Simulation summary

orthorhombic ordered Sn0.25Si0.25Ge0.5(010) slab (space group Pmc2_1, orthorhombic), H-terminated 7.1 Å slab
functional: optB86b-vdW
ionization potential: 4.46 eV